Task: estimate the HSE12+SOC result for C$_4$H$_{12}$Br$_6$O$_4$Ta$_2$ (space group P$\bar{1}$).
Answer: calculated energy band gap 3.88 eV

Q: What does HSE12s+SOC give for Au$_3$Sr$_4$Sb (space group I4/mmm) (biaxially strained by -2% in the (001) plane)?
A: The calculated energy band gap is 0.00 eV.

Q: What does r2SCAN give for AlCo$_2$Nd$_2$ (space group Immm) (5 GPa)?
A: The calculated energy band gap is 0.00 eV.

Task: estimate the HSE06 result for NiPt$_4$RuSi$_4$ (space group Amm2) (same cell size and shape as RuPt$_4$NiGe$_4$).
Answer: calculated energy band gap 0.00 eV

Task: estimate the GW (G0W0@r2SCAN) result for cubic perovskite strontium titanium oxide (biaxially strained by -2.4% in the (111) plane).
Answer: calculated energy band gap 3.46 eV
In the lab, unstrained SrTiO3 (perovskite, Pm-3m) shows a band gap of 3.27 eV.

Task: estimate the r2SCANh result for Ta2VO6 (space group P42/mnm) (+3% biaxial strain in the (001) plane) (remark: not the ground state).
Answer: calculated energy band gap 1.29 eV

Task: estimate the HSE06 result for Rb2LiAuH6 (space group I4/mmm).
Answer: calculated energy band gap 3.33 eV

Q: What does PBEsol+DMFT give for Ir$_2$MnTa (space group Pmmm) (8 GPa) (remark: not the ground state)?
A: The calculated energy band gap is 0.00 eV.